Computed values

When the etch step *OH + *OH → *O + H2O(g) (H2O forming from OH and a neighbouring OH; once the site has reacted with 2 HF) on bare rutile GeO2(110) (1.07 nm² cell) is calculated with transition-state theory on rev-vdW-DF2//r2SCAN+rVV10 (remark: not checked against measurements; sensitive to the slab's thickness; the initial surface may have a lower form; the products lie above the transition state), the common logarithm of the barrier-crossing rate coefficient in s⁻¹ at 25 °C is -18.7, the common logarithm of the barrier-crossing rate coefficient in s⁻¹ at 250 °C is -4.9 and the common logarithm of the barrier-crossing rate coefficient in s⁻¹ at 600 °C is 2.5.

When the reaction I* + H* → HI(g) (recombinative desorption) at the two atoms of one dimer (Si-I and Si-H) on otherwise Cl-terminated Si(001)-(2×1) (2.36 nm² cell) is calculated with transition-state theory on HSE06-D3(BJ)//r2SCAN+rVV10 with a ωB97M-V cluster correction (remark: r2SCAN+rVV10 missed its lab check on barriers; the products lie above the transition state; the saddle may be that of another motion), the log₁₀[k(400 °C)/s⁻¹] for the barrier-crossing step is -4.4, the log₁₀[k(600 °C)/s⁻¹] for the barrier-crossing step is -0.2, the log₁₀[k(800 °C)/s⁻¹] for the barrier-crossing step is 2.5 and the log₁₀[k(1000 °C)/s⁻¹] for the barrier-crossing step is 4.3.

We ran transition-state theory on HSE06-D3(BJ)//r2SCAN+rVV10 on the etch step (*N)2(*NH)SiCl + HF(g) + H2O(g) → (*N)2SiClF···*NH2 + H2O(g) (HF adding across the Si-N back bond (to *NH), with H2O as the proton's relay) on β-Si3N4(0001) with NH2 and NH coverages of 6.0 and 6.0 nm⁻² (1.50 nm² cell) (remark: r2SCAN+rVV10 missed its lab check on barriers) and found that its log10(k/s⁻¹) for barrier crossing from the adsorbed state at 25 °C is -15.0, its log10(k/s⁻¹) for barrier crossing from the adsorbed state at 250 °C is -3.2 and its log10(k/s⁻¹) for barrier crossing from the adsorbed state at 600 °C is 3.0.

When the reaction O-Sn(OMe)3* + H2O → O-Sn(OH)(OMe)2* + MeOH (co-reactant's ligand exchange; following O-H* + Sn(OMe)4 → O-Sn(OMe)3* + MeOH; the grafted Sn is bonded to one O and one OH of the surface) on hydroxylated rutile SnO2(110), with 4.7 terminal OH and 4.7 bridging OH per nm² (1.29 nm² cell) is calculated with transition-state theory on r2SCAN+rVV10 (remark: this method missed its lab check on barriers; a barrierless path may exist; a lower path may exist; sensitive to the slab's thickness; the products lie above the transition state; the starting surface has a lower form), the log10(k/s⁻¹) from the adsorbed state at 100 °C is 9.6, the log10(k/s⁻¹) from the adsorbed state at 200 °C is 10.4, the log10(k/s⁻¹) from the adsorbed state at 300 °C is 10.9 and the log10(k/s⁻¹) from the adsorbed state at 400 °C is 11.2.

We ran transition-state theory on HSE06-D3(BJ)//r2SCAN+rVV10 on the ligand transfer O* + BBr3 → O-BBr2* + Br*, which hands Br to a top Hf atom (originally bonded to 6 O) on m-HfO2(-111), clean surface (1.31 nm² cell) (remark: not checked against measurements; a higher saddle may lie on the way; the saddle covers only a later part of the step) and found that its log10(k/s⁻¹) from the adsorbed state at 150 °C is 8.8, its log10(k/s⁻¹) from the adsorbed state at 250 °C is 9.5 and its log10(k/s⁻¹) from the adsorbed state at 350 °C is 10.0.

When the reaction O-SiH2Me* + O3 → O-SiH2(OOOMe)* (oxidant's insertion; following O-H* + SiH3Me → O-SiH2Me* + H2; the grafted Si is bonded to one O of the surface) on hydroxylated (101) surface of α-cristobalite SiO2, 4.9 OH nm⁻², all single silanols (1.63 nm² cell) is calculated with transition-state theory on ωB97M-V//r2SCAN+rVV10 (remark: not checked against measurements; a lower path may exist; one determinant describes ozone poorly), the log10(k/s⁻¹) from the adsorbed state at 300 °C is 0.6 and the log10(k/s⁻¹) from the adsorbed state at 400 °C is 2.2.

We ran transition-state theory on RPBE//r2SCAN+rVV10 on the reaction Al (second layer) + Ge (top layer) → Al (top layer) + Ge (second layer) (direct exchange between the top two layers; the two bonded atoms swap places directly, with no adatom or vacancy to help) on clean Si(001)-(2×1) with a top layer of Ge (2.36 nm² cell) (remark: not checked against measurements; the reference surface relaxed to a lower form) and found that its lg(k/s⁻¹) at 400 °C is 6.8, its lg(k/s⁻¹) at 600 °C is 8.4, its lg(k/s⁻¹) at 800 °C is 9.4 and its lg(k/s⁻¹) at 1000 °C is 10.1.

When the reaction Ga(C2H5)2* → GaC2H5* + H* + C2H4(g) (β-hydride elimination; the group's β H atom goes to a surface Ge atom that is three or more bonds from its site) at the two atoms of one dimer (Ge-Ga(C2H5)2 and Ge-H) on Si(001)-2×1 slab with Ge as its top layer and no other adsorbates (2.36 nm² cell) is calculated with transition-state theory on rev-vdW-DF2//r2SCAN+rVV10 (remark: not checked against measurements; the surface rearranged as it relaxed), the log₁₀[k(400 °C)/s⁻¹] for the barrier-crossing step is 6.9, the log₁₀[k(600 °C)/s⁻¹] for the barrier-crossing step is 8.1, the log₁₀[k(800 °C)/s⁻¹] for the barrier-crossing step is 9.0 and the log₁₀[k(1000 °C)/s⁻¹] for the barrier-crossing step is 9.5.

We ran transition-state theory on HSE06-D3(BJ)//r2SCAN+rVV10 on the reaction PH3(g) → PH2* + H* (dissociative adsorption; PH2 goes to the Al rest atom and H to the Al adatom) at an adatom and the nearest rest atom (bare Al and bare Al) on clean AlN(0001) (2×2) Al-adatom surface (1.00 nm² cell) (remark: r2SCAN+rVV10 missed its lab check on barriers; a lower path may exist; one fragment hasn't reached its own site) and found that its log10(k/s⁻¹) from the adsorbed state at 1100 °C is 10.8, its log10(k/s⁻¹) from the adsorbed state at 1350 °C is 11.2 and its log10(k/s⁻¹) from the adsorbed state at 1600 °C is 11.5.

When the reaction SiH3* → SiH2* + H* (decomposition of an adsorbed fragment; the group's H moves to a surface Ga atom that is two bonds from its site, and its Si atom bonds to a surface As atom that is three or more bonds from its site) at two bonded surface atoms (Ga-SiH3 and As-H) on otherwise unpassivated GaAs(110) surface (1.35 nm² cell) is calculated with transition-state theory on RPBE//r2SCAN+rVV10 (remark: r2SCAN+rVV10 missed its lab check on barriers), the lg(k/s⁻¹) at 400 °C is 4.0, the lg(k/s⁻¹) at 550 °C is 5.4 and the lg(k/s⁻¹) at 700 °C is 6.4.

When the reaction O-H* + O-Ga(NMe2)2* → (O)2Ga(NMe2)* + HNMe2 (later ligand exchange; following O-H* + Ga(NMe2)3 → O-Ga(NMe2)2* + HNMe2; the grafted Ga is bonded to one O and one OH of the surface) on β-phase Ga2O3(010) surface after hydroxylation, with areal densities of 5.8 nm⁻² for terminal OH and 5.8 nm⁻² for bridging OH (1.37 nm² cell) is calculated with transition-state theory on RPBE//r2SCAN+rVV10 (remark: r2SCAN+rVV10 missed its lab check on barriers; other bonds change too; the products lie above the transition state), the log10 of the rate coefficient in s⁻¹ for the barrier crossing out of an intermediate at 100 °C is 9.5, the log10 of the rate coefficient in s⁻¹ for the barrier crossing out of an intermediate at 200 °C is 10.2, the log10 of the rate coefficient in s⁻¹ for the barrier crossing out of an intermediate at 300 °C is 10.7 and the log10 of the rate coefficient in s⁻¹ for the barrier crossing out of an intermediate at 400 °C is 11.0.

We ran transition-state theory on HSE06-D3(BJ)//r2SCAN+rVV10 on the reaction Al(CH3)3(g) → Al(CH3)2* + CH3* (dissociative adsorption; Al(CH3)2 goes to the Ge rest atom and CH3 to the Ge adatom) at an adatom and the nearest rest atom (bare Ge and bare Ge) on bare Ge(111)-(2×2) surface with adatoms (1.66 nm² cell) (remark: r2SCAN+rVV10 missed its lab check on barriers) and found that its log10(k/s⁻¹) from the adsorbed state at 300 °C is 9.8, its log10(k/s⁻¹) from the adsorbed state at 400 °C is 10.2 and its log10(k/s⁻¹) from the adsorbed state at 500 °C is 10.5.

We ran transition-state theory on rev-vdW-DF2//r2SCAN+rVV10 on the reaction F* + H* → HF(g) (recombinative desorption) at the two atoms of one dimer (C-F and C-H) on otherwise H-covered diamond(001)-2×1 (1.01 nm² cell) (remark: r2SCAN+rVV10 missed its lab check on barriers) and found that its lg(k/s⁻¹) at 700 °C is -0.8, its lg(k/s⁻¹) at 900 °C is 2.0 and its lg(k/s⁻¹) at 1100 °C is 3.9.

We ran transition-state theory on rev-vdW-DF2//r2SCAN+rVV10 on the reaction O-H* + GaMe3 → O-GaMe2* + CH4 (first ligand exchange) on hydroxylated (111) surface of bixbyite-type In2O3, bearing 3.4 bridging OH groups per square nanometre (1.78 nm² cell) (remark: r2SCAN+rVV10 missed its lab check on barriers; a higher saddle may lie on the way) and found that its log10(k/s⁻¹) from the adsorbed state at 100 °C is 4.3, its log10(k/s⁻¹) from the adsorbed state at 200 °C is 6.1, its log10(k/s⁻¹) from the adsorbed state at 300 °C is 7.3 and its log10(k/s⁻¹) from the adsorbed state at 400 °C is 8.1.

When the etch step *WO + *Cl → WOCl(g) (the W is an adatom, and takes Cl from the terrace) on W(110) with its terrace covered by 0.9 Cl per nm² (1.13 nm² cell) is calculated with transition-state theory on rev-vdW-DF2//r2SCAN+rVV10 (remark: not checked against measurements; a higher saddle may lie on the way; the products lie above the transition state; the saddle may be that of another motion), the log10[k(25 °C)/s⁻¹] for crossing the barrier is 9.5, the log10[k(250 °C)/s⁻¹] for crossing the barrier is 10.9 and the log10[k(600 °C)/s⁻¹] for crossing the barrier is 11.7.

When the reaction O-H* + O-AlEt2* → (O)2AlEt* + C2H6 (later ligand exchange; following O-H* + AlEt3 → O-AlEt2* + C2H6; the grafted Al is bonded to one O and one OH of the surface) on hydroxylated h-La2O3(0001) with 10.0 OH/nm² (1.20 nm² cell) is calculated with transition-state theory on rev-vdW-DF2//r2SCAN+rVV10 (remark: r2SCAN+rVV10 missed its lab check on barriers; may be largely strain; other bonds change too), the lg(k/s⁻¹) at 100 °C is 0.1, the lg(k/s⁻¹) at 200 °C is 2.8, the lg(k/s⁻¹) at 300 °C is 4.6 and the lg(k/s⁻¹) at 400 °C is 5.8.